* a single Mo adatom on Al(111) with Sn in a quarter of its top layer: RPBE (remark: the same calculation in r2SCAN+rVV10 missed its lab check on metal adatoms; the adatom is metastable, as it's lower once it enters or rearranges the surface; the adatom is partly embedded, or the surface buckles under it; the added element's arrangement is assumed) atomic adsorption energy with respect to the isolated atom (negative means binding) -4.042 eV